Formula & Symmetry & Method & Result \\
\hline
MnZnP2O7 & P21/c & r2SCAN+U & rms displacement along one axis at 0 K (Zn) 0.043 Å; rms displacement along one axis at 0 K (Mn) 0.044 Å; rms displacement along one axis at 0 K (P) 0.039 Å; rms displacement along one axis at 0 K (O) 0.058 Å \\
Gd2S3 & Pnma & DFT-r2SCAN & rms displacement along one axis at 0 K (Gd) 0.035 Å; rms displacement along one axis at 0 K (S) 0.050 Å \\
Cu2CaS2 & P-3m1 & DFT-r2SCAN & rms displacement along one axis at 0 K (Ca) 0.050 Å; rms displacement along one axis at 0 K (Cu) 0.055 Å; rms displacement along one axis at 0 K (S) 0.050 Å \\
CoCuF7 & Imma & r2SCAN+U & rms displacement along one axis at 0 K (Cu) 0.039 Å; rms displacement along one axis at 0 K (Co) 0.042 Å; rms displacement along one axis at 0 K (F) 0.067 Å \\